{"compound": "BaHfV2O8", "space_group": "P-3m1", "method": "LDA", "shear modulus (Hill average) [GPa]": 28.61, "Young's modulus (Hill average) [GPa]": 76.61, "elastic constant C11 [GPa]": 139.6, "elastic constant C12 [GPa]": 76.80, "elastic constant C13 [GPa]": 44.90}